First-principles data

| Compound | Method | Remark | Result |
|---|---|---|---|
| InAs0.375P0.625/InP on InP(001) | HSE06 + spin-orbit coupling | - | CBM of InP relative to InAs0.375P0.625 0.176 eV; VBM of InAs0.375P0.625 relative to InP 0.253 eV; theoretical energy gap of InAs0.375P0.625 0.956 eV; theoretical energy gap of InP 1.38 eV |
| InAs0.8125P0.1875/In0.9375Ga0.0625P on InP(001) | HSE06 + spin-orbit coupling | - | CBM of In0.9375Ga0.0625P relative to InAs0.8125P0.1875 0.382 eV; VBM of InAs0.8125P0.1875 relative to In0.9375Ga0.0625P 0.472 eV; theoretical energy gap of InAs0.8125P0.1875 0.511 eV; theoretical energy gap of In0.9375Ga0.0625P 1.36 eV |
| GaP–Ga0.5Al0.5P heterointerface on a (001) Ga0.5Al0.5P substrate | HSE06 + spin-orbit coupling | - | CBM of Ga0.5Al0.5P relative to GaP -0.260 eV; VBM of GaP relative to Ga0.5Al0.5P 0.311 eV; theoretical energy gap of GaP 2.18 eV; theoretical energy gap of Ga0.5Al0.5P 2.23 eV |
| Cd0.0625Zn0.9375O/ZnO on GaN(0001) | HSE06 + spin-orbit coupling | - | CBM of ZnO relative to Cd0.0625Zn0.9375O 0.172 eV; theoretical energy gap of Cd0.0625Zn0.9375O 2.26 eV; theoretical energy gap of ZnO 2.46 eV |
| Ge–AlP0.125As0.875 heterointerface on a (110) GaAs substrate | HSE06 + spin-orbit coupling | this method failed a lab check: barrier for electrons | CBM of AlP0.125As0.875 relative to Ge -0.0342 eV |
| ZnO–Mg0.0625Cd0.1875Zn0.75O heterointerface on a (0001) ZnO substrate | HSE06 + spin-orbit coupling | - | CBM of Mg0.0625Cd0.1875Zn0.75O relative to ZnO -0.340 eV; theoretical energy gap of ZnO 2.47 eV; theoretical energy gap of Mg0.0625Cd0.1875Zn0.75O 2.15 eV |
| Si/Si0.84375Ge0.15625 on Si(110) | HSE06 + spin-orbit coupling | - | CBM of Si0.84375Ge0.15625 relative to Si 0.0413 eV; VBM of Si relative to Si0.84375Ge0.15625 -0.171 eV; theoretical energy gap of Si 1.12 eV; theoretical energy gap of Si0.84375Ge0.15625 0.993 eV |
| Si0.6875Ge0.3125/Si0.46875Ge0.53125 on Si(001) | HSE06 + spin-orbit coupling | - | CBM of Si0.46875Ge0.53125 relative to Si0.6875Ge0.3125 0.0872 eV; VBM of Si0.6875Ge0.3125 relative to Si0.46875Ge0.53125 -0.225 eV; theoretical energy gap of Si0.6875Ge0.3125 0.896 eV; theoretical energy gap of Si0.46875Ge0.53125 0.758 eV |